{"compound": "hydrogen-terminated silicon (111) with one Si-H bond per top-layer atom", "system": "etch step (*Si)GeH(OH)2 + HCl(g) → *SiH + GeHCl(OH)2(g) (HCl breaking the last Ge-Si back bond), 1.15 nm² cell", "method": "HSE06-D3(BJ)//r2SCAN+rVV10", "remark": "its k-points omit Γ, so the gap may be too wide", "lowest unoccupied level of the slab (after the step, with any gaseous product gone, relative to vacuum) [eV]": -3.42}